First-principles data

Within r²SCAN, melilite-type Al2Ca2GeO7 is found to have an E_f of -2.98 eV atom⁻¹.
Within r²SCAN, Al5RuMo3B3 (Cmcm, #63) is found to have a ρ_calc of 6.36 g cm⁻³, an energy above the lowest-energy combination of other phases of 6 meV per atom, a cohesive energy per atom of 5.52 eV atom⁻¹ and an electronic DOS g(EF) of 0.20 per eV per atom.